r²SCAN predicts that Zr4Ir (#114) has a first-step gravimetric H2 capacity of 0.36 %.
r²SCAN predicts that Zr2MoIn (#123) has a first-step gravimetric H2 capacity of 0.13 %.
r²SCAN gives Sc3Ni2Ir (P-3m1) a first-step gravimetric H2 capacity of 0.23 %.
r²SCAN predicts that MgZr2Ag (#99) has a first-step gravimetric H2 capacity of 0.64 %.
r²SCAN gives Ti2MoCu (P4/mmm) a first-step gravimetric H2 capacity of 0.79 %.